Simulation summary

Within r2SCAN meta-GGA, Sn2BiSbSeS4 (space group No. 8) is found to have an energy of mixing ΔE_mix (reference states: Sn2BiSbSe5 and Sn2BiSbS5, both in space group Cm) of -1.796 meV per atom.

The (11-20) surface of ZnInF6 (space group R-3) (5.3 Å film) was studied in r2SCAN+rVV10+SOC (remark: doubtful: it includes the strain energy of another functional's geometry), where its surface formation energy equals 0.60 J/m^2.